Calculated properties

[DFT (LDA)] CoAuAg6In4 (Cm): ΔEf = 0.0 eV/atom
[DFT (PBE)] SrCaHf2O6 (P4/mmm) (remark: doubtful): ΔEf = -3.3 eV/atom
[DFT (r2SCAN)] WTiCSi (R3m): ΔEf = -0.4 eV/atom
[DFT (LDA)] Li4WO4 (I4/m) (remark: doubtful: it includes the strain energy of another functional's geometry): ΔEf = -2.2 eV/atom
[DFT (PBEsol)] IrCo3 (R-3m) (remark: doubtful: it includes the strain energy of another functional's geometry): ΔEf = 0.1 eV/atom
[PET-OMAD-S (machine-learned potential)] Mg4SeTe3 (P3m1): ΔEf = -0.9 eV/atom
[PET-OMat-S (machine-learned potential)] PtReS3Se (P3m1) (remark: doubtful: it includes the strain energy of another functional's geometry): ΔEf = 0.0 eV/atom
[DFT (PBE)] ZrSi5C6 (P3m1): ΔEf = -0.1 eV/atom